First-principles data

| crystal | space group | case | method | result |
|---|---|---|---|---|
| TiCu3 | Pmmn | (100) face, slab thickness = 4.3 Å | HSE06 | calculated band-gap energy 0.00 eV |
| Sc2CuGa2 | P4/mbm | - | PET-OMat-S (machine-learned potential) | mean atomic volume 18.1 A^3/atom |